Simulation summary

## Y2TiPt3Ge4 [P-4m2, No. 115]
DFT-r2SCAN results
Ge 4s orbital occupancy per atom: 1.4
E_F-referenced center of mass of the occupied Ge 4s partial DOS: -9.31 eV
Ge 4p orbital occupancy per atom: 3.0
E_F-referenced center of mass of the occupied Ge 4p partial DOS: -3.80 eV

## NaPd3Si2 [Imm2]
DFT-r2SCAN results
Pd 4d orbital occupancy per atom: 9.3
E_F-referenced center of mass of the occupied Pd 4d partial DOS: -3.79 eV
Si 3p orbital occupancy per atom: 2.9
E_F-referenced center of mass of the occupied Si 3p partial DOS: -4.12 eV

## CaMg2Ti2O7 [Imm2, No. 44]
DFT-r2SCAN results
Ti 3d orbital occupancy per atom: 2.0
Ti 3d-band center vs. VBM (occupied states): -3.38 eV
O 2p orbital occupancy per atom: 5.1
O 2p-band center vs. VBM (occupied states): -2.53 eV

## MgV2O5 [Cmcm, No. 63]
r2SCAN+U results
V 3d orbital occupancy per atom: 3.0
V 3d-band center vs. VBM (occupied states): -3.52 eV
O 2p orbital occupancy per atom: 5.0
O 2p-band center vs. VBM (occupied states): -4.00 eV

## La3BiO2 [I4/mmm, No. 139]
DFT-r2SCAN results
La 5d orbital occupancy per atom: 1.7
E_F-referenced center of mass of the occupied La 5d partial DOS: -3.25 eV
La 4f orbital occupancy per atom: 0.2
E_F-referenced center of mass of the occupied La 4f partial DOS: -3.41 eV
Bi 6s orbital occupancy per atom: 1.6
E_F-referenced center of mass of the occupied Bi 6s partial DOS: -11.25 eV

## ZrTa4Ru5 [P4/mmm, No. 123]
DFT-r2SCAN results
Zr 4d orbital occupancy per atom: 2.9
E_F-referenced center of mass of the occupied Zr 4d partial DOS: -2.33 eV
Ta 5d orbital occupancy per atom: 3.8
E_F-referenced center of mass of the occupied Ta 5d partial DOS: -3.69 eV
Ru 4d orbital occupancy per atom: 7.3
E_F-referenced center of mass of the occupied Ru 4d partial DOS: -3.41 eV

## C7H6BFO2 [P-1, No. 2]
r2SCAN+rVV10 results
O 2p orbital occupancy per atom: 4.8
O 2p-band center vs. VBM (occupied states): -4.26 eV
F 2p orbital occupancy per atom: 5.3
F 2p-band center vs. VBM (occupied states): -5.43 eV

## Ag5Al2F12 [C2/m, No. 12]
DFT-r2SCAN results
Ag 4d orbital occupancy per atom: 9.8
Ag 4d-band center vs. VBM (occupied states): -1.29 eV
Al 3p orbital occupancy per atom: 0.5
Al 3p-band center vs. VBM (occupied states): -6.39 eV
F 2p orbital occupancy per atom: 5.7
F 2p-band center vs. VBM (occupied states): -4.69 eV

## Hg2TcF6 [P-1, No. 2]
DFT-r2SCAN results
Hg 5d orbital occupancy per atom: 9.9
Hg 5d-band center vs. VBM (occupied states): -5.41 eV
Tc 4d orbital occupancy per atom: 4.5
Tc 4d-band center vs. VBM (occupied states): -3.51 eV
F 2p orbital occupancy per atom: 5.6
F 2p-band center vs. VBM (occupied states): -4.44 eV

## mawbyite (PbFe2(AsO4)2(OH)2)
r2SCAN+U results
Pb 6s orbital occupancy per atom: 1.9
Pb 6s-band center vs. VBM (occupied states): -5.16 eV
Pb 6p orbital occupancy per atom: 0.8
Pb 6p-band center vs. VBM (occupied states): -3.32 eV
Fe 3d orbital occupancy per atom: 5.6
Fe 3d-band center vs. VBM (occupied states): -6.04 eV

## UFeAs2 [P4/nmm]
DFT-r2SCAN results
U 6d orbital occupancy per atom: 2.8
U 5f orbital occupancy per atom: 3.0
E_F-referenced center of mass of the occupied U 5f partial DOS: -0.94 eV
Fe 3d orbital occupancy per atom: 6.7
E_F-referenced center of mass of the occupied Fe 3d partial DOS: -3.00 eV
As 4s orbital occupancy per atom: 1.5

## PtCr2Te6 [P-31m]
r2SCAN+rVV10 results
Pt 5d orbital occupancy per atom: 8.9
E_F-referenced center of mass of the occupied Pt 5d partial DOS: -3.92 eV
Cr 3d orbital occupancy per atom: 4.9
E_F-referenced center of mass of the occupied Cr 3d partial DOS: -1.94 eV
Te 5s orbital occupancy per atom: 1.9
E_F-referenced center of mass of the occupied Te 5s partial DOS: -11.23 eV

## Pd8In2S [P4/mmm, No. 123]
DFT-r2SCAN results
S 3p orbital occupancy per atom: 4.4
E_F-referenced center of mass of the occupied S 3p partial DOS: -6.01 eV

## C20H14OS [P2_1/m, No. 11]
r2SCAN+rVV10 results
C 2p orbital occupancy per atom: 2.7
C 2p-band center vs. VBM (occupied states): -5.53 eV
H 1s orbital occupancy per atom: 0.7
H 1s-band center vs. VBM (occupied states): -6.24 eV
O 2p orbital occupancy per atom: 4.6
O 2p-band center vs. VBM (occupied states): -3.79 eV

## TaNi2Pd [I4/mmm, No. 139]
DFT-r2SCAN results
Ta 5d orbital occupancy per atom: 4.0
E_F-referenced center of mass of the occupied Ta 5d partial DOS: -3.37 eV
Ni 3d orbital occupancy per atom: 8.8
E_F-referenced center of mass of the occupied Ni 3d partial DOS: -2.11 eV
Pd 4d orbital occupancy per atom: 9.2
E_F-referenced center of mass of the occupied Pd 4d partial DOS: -4.27 eV

## Ba8RhPdAg2 [P2/m]
DFT-r2SCAN results
Ba 5p orbital occupancy per atom: 6.0
E_F-referenced center of mass of the occupied Ba 5p partial DOS: -14.42 eV
Rh 4d orbital occupancy per atom: 9.1
E_F-referenced center of mass of the occupied Rh 4d partial DOS: -1.84 eV
Pd 4d orbital occupancy per atom: 9.7
E_F-referenced center of mass of the occupied Pd 4d partial DOS: -2.92 eV

## Na(H3PO4)(H2PO4) [P21/c]
DFT-r2SCAN results
H 1s orbital occupancy per atom: 0.4
H 1s-band center vs. VBM (occupied states): -7.22 eV
P 3p orbital occupancy per atom: 1.1
P 3p-band center vs. VBM (occupied states): -5.07 eV
O 2p orbital occupancy per atom: 5.0
O 2p-band center vs. VBM (occupied states): -2.73 eV

## CuZn11Ga17 [Cm, No. 8]
DFT-r2SCAN results
Ga 4p orbital occupancy per atom: 2.3
E_F-referenced center of mass of the occupied Ga 4p partial DOS: -4.14 eV

## Cu2Au7Al2 [Immm, No. 71]
DFT-r2SCAN results
Cu 3d orbital occupancy per atom: 9.8
E_F-referenced center of mass of the occupied Cu 3d partial DOS: -2.90 eV
Au 5d orbital occupancy per atom: 9.7
E_F-referenced center of mass of the occupied Au 5d partial DOS: -4.80 eV
Al 3p orbital occupancy per atom: 2.5
E_F-referenced center of mass of the occupied Al 3p partial DOS: -4.47 eV

## Na4Pu3HfTe8 [R-3m, No. 166]
r2SCAN+rVV10 results
Pu 6d orbital occupancy per atom: 2.0
Pu 5f orbital occupancy per atom: 5.5
E_F-referenced center of mass of the occupied Pu 5f partial DOS: -1.00 eV
Hf 5d orbital occupancy per atom: 2.6
Te 5s orbital occupancy per atom: 1.7
E_F-referenced center of mass of the occupied Te 5s partial DOS: -11.47 eV

## Pd2CuAg [R-3m, No. 166]
DFT-r2SCAN results
Pd 4d orbital occupancy per atom: 9.4
E_F-referenced center of mass of the occupied Pd 4d partial DOS: -2.44 eV
Cu 3d orbital occupancy per atom: 9.8
E_F-referenced center of mass of the occupied Cu 3d partial DOS: -2.08 eV
Ag 4d orbital occupancy per atom: 9.9
E_F-referenced center of mass of the occupied Ag 4d partial DOS: -4.54 eV

## HfTi2Ni4As4 [Pm]
DFT-r2SCAN results
As 4s orbital occupancy per atom: 1.6
E_F-referenced center of mass of the occupied As 4s partial DOS: -12.32 eV
As 4p orbital occupancy per atom: 3.8
E_F-referenced center of mass of the occupied As 4p partial DOS: -4.53 eV

## C26H24CdF2N8O10 [P-1, No. 2]
r2SCAN+rVV10 results
N 2p orbital occupancy per atom: 3.5
N 2p-band center vs. VBM (occupied states): -5.48 eV
H 1s orbital occupancy per atom: 0.6
H 1s-band center vs. VBM (occupied states): -6.19 eV
F 2p orbital occupancy per atom: 5.2
F 2p-band center vs. VBM (occupied states): -6.39 eV

## CsTlTiF6 [P312]
DFT-r2SCAN results
Cs 5p orbital occupancy per atom: 6.0
Cs 5p-band center vs. VBM (occupied states): -5.39 eV
Tl 6s orbital occupancy per atom: 1.9
Tl 6s-band center vs. VBM (occupied states): -1.48 eV
Tl 6p orbital occupancy per atom: 0.3
Tl 6p-band center vs. VBM (occupied states): -2.87 eV

## ScTaGa [P4/nmm, No. 129]
DFT-r2SCAN results
Ga 4p orbital occupancy per atom: 2.7
E_F-referenced center of mass of the occupied Ga 4p partial DOS: -2.01 eV

## ScZrPd2 [Cmcm]
DFT-r2SCAN results
Sc 3d orbital occupancy per atom: 1.7
E_F-referenced center of mass of the occupied Sc 3d partial DOS: -2.50 eV
Zr 4d orbital occupancy per atom: 2.9
E_F-referenced center of mass of the occupied Zr 4d partial DOS: -2.42 eV
Pd 4d orbital occupancy per atom: 9.2
E_F-referenced center of mass of the occupied Pd 4d partial DOS: -3.91 eV

## CrVF5 [C2/c, No. 15]
r2SCAN+U results
Cr 3d orbital occupancy per atom: 4.2
Cr 3d-band center vs. VBM (occupied states): -1.51 eV
V 3d orbital occupancy per atom: 2.9
V 3d-band center vs. VBM (occupied states): -3.57 eV
F 2p orbital occupancy per atom: 5.6
F 2p-band center vs. VBM (occupied states): -6.20 eV

## Ba2Pd4PtSb3 [P-4m2, No. 115]
DFT-r2SCAN results
Ba 5p orbital occupancy per atom: 6.0
E_F-referenced center of mass of the occupied Ba 5p partial DOS: -13.27 eV
Pd 4d orbital occupancy per atom: 9.4
E_F-referenced center of mass of the occupied Pd 4d partial DOS: -3.06 eV
Pt 5d orbital occupancy per atom: 9.3
E_F-referenced center of mass of the occupied Pt 5d partial DOS: -2.18 eV

## Mn6Si5 [Ibam, No. 72]
DFT-r2SCAN results
Mn 3d orbital occupancy per atom: 5.9
E_F-referenced center of mass of the occupied Mn 3d partial DOS: -2.53 eV
Si 3p orbital occupancy per atom: 3.0
E_F-referenced center of mass of the occupied Si 3p partial DOS: -4.55 eV

## Y2Ni4CuP3 [P-4m2, No. 115]
DFT-r2SCAN results
Y 4d orbital occupancy per atom: 2.3
E_F-referenced center of mass of the occupied Y 4d partial DOS: -3.23 eV
Ni 3d orbital occupancy per atom: 8.9
E_F-referenced center of mass of the occupied Ni 3d partial DOS: -2.33 eV
Cu 3d orbital occupancy per atom: 9.7
E_F-referenced center of mass of the occupied Cu 3d partial DOS: -3.34 eV

## LaNiGeSi2 [I4mm, No. 107]
DFT-r2SCAN results
La 5d orbital occupancy per atom: 2.3
E_F-referenced center of mass of the occupied La 5d partial DOS: -3.70 eV
La 4f orbital occupancy per atom: 0.3
E_F-referenced center of mass of the occupied La 4f partial DOS: -1.94 eV
Ni 3d orbital occupancy per atom: 8.9
E_F-referenced center of mass of the occupied Ni 3d partial DOS: -2.82 eV

## C16H14Cl2Mo2N6O5 [P-1, No. 2]
r2SCAN+rVV10 results
Mo 4d orbital occupancy per atom: 3.5
Mo 4d-band center vs. VBM (occupied states): -4.24 eV
C 2p orbital occupancy per atom: 2.8
C 2p-band center vs. VBM (occupied states): -4.71 eV
O 2p orbital occupancy per atom: 4.6
O 2p-band center vs. VBM (occupied states): -2.78 eV